When a Si dangling bond backed by three C near the nitrided SiO2/4H-SiC interface on the polar faces (0.7 Å into the 4H-SiC from interface 1, the Si face, (0001), of 4H-SiC against nitrided SiO2, total charge 0, reaction: Si-H + HCl → Si-Cl + H2) is calculated with r2SCAN + harmonic transition-state theory (remark: one path at one site in one model; the products have a lower arrangement; only H's modes are counted; no tunnelling; not checked against measurements), the factor by which the reverse reaction is faster with hydrogen than with deuterium at 125 °C is 2.9 and the factor by which the reverse reaction is faster with hydrogen than with deuterium at 400 °C is 2.3. We ran r2SCAN + harmonic transition-state theory on the silicon dangling-bond defect with one germanium, one oxygen and one silicon neighbor close to the interface of SiO2 on Si0.5Ge0.5(001) strained to the silicon lattice constant (0.7 Å into the Si0.5Ge0.5 from interface 2, total charge 0, reaction: Si• + H2O → Si-OH + H) (remark: one path at one site in one model; the released atom ends up bonded, not free; the bonds that change differ from those named; only one step of a longer route, starting from an intermediate; only H's modes are counted; no tunnelling; not checked against measurements) and found that its factor by which the reverse reaction is faster with hydrogen than with deuterium at 125 °C is 2.4 and its factor by which the reverse reaction is faster with hydrogen than with deuterium at 400 °C is 1.9. When a missing nitrogen atom near the interface of Al0.25Ga0.75N coherently grown on GaN(0001) (6.2 Å into the GaN from interface 2, the N face, (000-1), of GaN against Al0.25Ga0.75N, total charge +1, reaction: the N vacancy + H2 → 2 H on its cations) is calculated with r2SCAN + harmonic transition-state theory (remark: one path at one site in one model; only H's modes are counted; no tunnelling; not checked against measurements), the factor by which the reverse reaction is faster with hydrogen than with deuterium at 125 °C is 1.5 and the factor by which the reverse reaction is faster with hydrogen than with deuterium at 400 °C is 1.4. When a Si dangling bond (backed by three O) near the interface of SiO2 on Si(001) (3.1 Å into the amorphous SiO2 from interface 1, total charge 0, reaction: Si• + NH3 → Si-NH2 + H) is calculated with r2SCAN + harmonic transition-state theory (remark: one path at one site in one model; the bonds that change differ from those named; the products have a lower arrangement; only H's modes are counted; no tunnelling; not checked against measurements), the factor by which the reverse reaction is faster with hydrogen than with deuterium at 125 °C is 1.3 and the factor by which the reverse reaction is faster with hydrogen than with deuterium at 400 °C is 1.4. When an O vacancy close to the o-Hf0.5Zr0.5O2(100)/a-SiO2 heterointerface (3.0 Å into the orthorhombic Hf0.5Zr0.5O2 from interface 1, total charge +2, reaction: H in the O vacancy + H on a nearby anion → the vacancy + H2) is calculated with r2SCAN + harmonic transition-state theory (remark: one path at one site in one model; only H's modes are counted; no tunnelling; not checked against measurements), the factor by which the reverse reaction is faster with hydrogen than with deuterium at 125 °C is 2.6 and the factor by which the reverse reaction is faster with hydrogen than with deuterium at 400 °C is 2.1. We ran r2SCAN + harmonic transition-state theory on an O vacancy near the interface of amorphous SiO2 on β-Ga2O3(-201) (5.1 Å into the amorphous SiO2 from interface 1, total charge +1, reaction: Si-H-Si → Si-Si + H on a nearby anion) (remark: one path at one site in one model; the products have a lower arrangement; only H's modes are counted; no tunnelling; not checked against measurements) and found that its factor by which the reverse reaction is faster with hydrogen than with deuterium at 125 °C is 4.4 and its factor by which the reverse reaction is faster with hydrogen than with deuterium at 400 °C is 2.5. When a Si dangling bond backed by two Si and one Ge near the SiO2/Si0.75Ge0.25(110) interface, with the Si0.75Ge0.25 strained to Si (0.8 Å into the Si0.75Ge0.25 from interface 2, total charge +1, reaction: Si-H + H on an anion → bare Si + H2) is calculated with r2SCAN + harmonic transition-state theory (remark: one path at one site in one model; the H2 is bound to the site; only H's modes are counted; no tunnelling; the same calculation in HSE06 missed its lab check), the factor by which the reverse reaction is faster with hydrogen than with deuterium at 125 °C is 1.8 and the factor by which the reverse reaction is faster with hydrogen than with deuterium at 400 °C is 1.7. When Si dangling-bond defect of the Si_2O≡Si type near the interface of HfSiO4 on Si(001) (0.7 Å into the Si from interface 1, the upper (001) face of Si against HfSiO4, total charge 0, reaction: Si-H + HCl → Si-Cl + H2) is calculated with r2SCAN + harmonic transition-state theory (remark: one path at one site in one model; the products have a lower arrangement; only H's modes are counted; no tunnelling; not checked against measurements), the factor by which the reverse reaction is faster with hydrogen than with deuterium at 125 °C is 2.0 and the factor by which the reverse reaction is faster with hydrogen than with deuterium at 400 °C is 1.9.